Compound; System; Method; Remark; Adsorption energy (negative if bound) [eV]
iPrCpH adsorbed on α-cristobalite SiO2(101) with 4.9 single silanols per nm²; coverage 0.61 per nm², intact; ωB97M-V//r²SCAN+rVV10; the same calculation in r2SCAN+rVV10 missed its lab check; -0.78
SiCl4 on Si(100)-(2×1) with each dimer atom capped by a single H; non-dissociative adsorption, θ = 0.85 nm⁻²; rev-vdW-DF2//r²SCAN+rVV10; not checked against measurements; -0.30
Sc(MeCp)3 adsorbed on hydroxylated α-Al2O3(0001), with 15.3 bridging OH per nm²; non-dissociative adsorption, θ = 0.73 nm⁻²; r²SCAN+rVV10; "not checked against measurements; partly dissociated, with a bond stretched by over 18%"; -0.95
butanal adsorbed on β-Si3N4(0001) with 6.0 F and 6.0 NH per nm²; non-dissociative adsorption, θ = 0.67 nm⁻²; RPBE-D3//r²SCAN+rVV10; not checked against measurements; -0.57